DFT results

CsBr3 in Pnma, (001) surface, 14.3 Å film
functional: GGA-PBEsol
calculated direct gap Eg,dir: 2.289 eV